{"compound": "gas-phase reaction tmeda → 2 CH3N(CH2)CH3", "system": "tmeda: tetramethylethylenediamine", "method": "a collision-limit estimate on r²SCAN-D4//PBE0-D3(BJ) with Lindemann falloff", "remark": "not checked against measurements", "log10 of an upper bound on the rate constant in s⁻¹ (300 °C, in 100 Pa of N2)": -3.1}